Computed values

We ran r2SCAN molecular dynamics on one impact of a neutral 15 eV Ar atom on H-terminated Si(100)-(2×1) (one H per dimer atom) (impinging along the normal, 0.1 Å off the middle of the widest gap between top atoms, lateral distances 1.91 Å to Si sitting 1.2 Å below the top and 0.15 Å to Si sitting 2.5 Å below the top, 0 K slab, depths referenced to the host's top atom (positive below, negative above)) (remark: one trajectory, not a mean) and found that its kinetic energy of the projectile (at 50.3 fs) is 2.72 eV, its kinetic energy of the projectile (at 59.1 fs) is 0.58 eV, its kinetic energy of the projectile (at 142.7 fs) is 0.04 eV, its kinetic energy of the projectile (at 268.1 fs) is 0.15 eV, its kinetic energy of the projectile (at 382.5 fs) is 0.72 eV and its kinetic energy of the projectile (at 448.5 fs) is 0.78 eV.